First-principles data

According to RPBE + defect scattering theory, the point defect Zr_Si in orthorhombic TiSi2 [Fddd, no. 70] (a < b < c) (remark: not checked against measurements) has a direction-averaged residual resistivity per atomic percent in the dilute limit of 33.4 μΩ cm per at.%.